Compound & Space group & Case & Functional & Remark & Result \\
\hline
In$_4$PbGe$_3$Te$_4$ & Pm & - & r2SCAN & doubtful: it includes the strain energy of another functional's geometry & InGeTe–InPbTe mixing energy (R$\bar{3}$m endmembers as reference) -3.491 meV per atom \\
CuZn$_3$Ga & Cmcm & - & HSE06 & doubtful: it includes the strain energy of another functional's geometry & heat of formation -0.03 eV/atom \\
(100) Pb$_5$Se$_2$Te$_3$ surface & I4/mmm & 8.9 Å film & HSE12 & doubtful: it includes the strain energy of another functional's geometry & specific surface energy 0.21 J/m^2 \\
TlO3Cl & R3m & (11-20) surface, 6.0 Å film & LDA & - & CBM depth below vacuum 2.65 eV \\
CaPdRuGe$_2$ & I$\bar{4}$m2 & indium replacing palladium, 1 in 5 & r2SCAN & - & mean density of states in a window of roughly ±0.4 eV centred on E$_F$ 0.465 states/eV per atom \\
Ba2IrZnO6 & Fm-3m & - & SevenNet-l3i5+D3(BJ) (machine-learned potential) & not the ground state & heat of formation -1.79 eV/atom \\
Zr2Ta4Mo2Si3Ge & C2 & - & PBEsol & - & heat of formation -0.52 eV/atom \\
RhAsTe & P2$_1$/c & - & MACE-MPA-0 (machine-learned potential) & - & volume 21.0 Å³/atom \\